crystal  symmetry  case  theory  remark  result  expt.
SnHgS2  P3m1  -  r2SCAN  -  directionally averaged hole effective mass (harmonic mean) 0.567 m_e  -
LaIrSbO6  No. 149  -  PBEsol  -  V/N 13.9 Å³ per atom  -
PbSnTe2  No. 25  -  LDA  doubtful: the cells may differ in a second way, such as a distortion that only some of them made, so their differences needn't come from the stated change  calculated electronic band gap 0.28 eV  -
RbMg4As3  No. 123  -  PBEsol  -  directionally averaged hole effective mass (harmonic mean) 0.710 m_e; arithmetic mean of the Voigt and Reuss shear moduli 15.50 GPa; aggregate Young's modulus Y (VRH) 39.18 GPa; elastic tensor component C11 79.94 GPa; elastic tensor component C12 13.22 GPa  -
C5H10N10S2  No. 2  -  HSE06+D3(BJ)  -  V/N 12.0 Å³ per atom  -
Bi4Ti3O12  No. 139  external pressure of 5 GPa  r2SCAN0  doubtful: the result may have an error that comes from the set-up or the analysis  photon energy at which the absorption coefficient reaches 10 μm⁻¹ 5.754 eV; reflectivity at 589 nm 16.67 %; n at 589 nm 2.380; n at 193 nm 3.590; extinction coefficient κ (λ = 193 nm) 1.080  Bi4Ti3O12 (phase not stated) at ambient pressure: refractive index 2.6725 (at 589 nm)
Ti2N2Se  No. 164  -  LDA  doubtful: it includes the strain energy of another functional's geometry  E_f -1.61 eV per atom  -
sphalerite ZnTe  -  +3.38% shear, axes [110] and [001]  PBEsol  -  calculated electronic band gap 1.14 eV  unstrained ZnTe (F-43m): band gap 2.26 eV (298 K)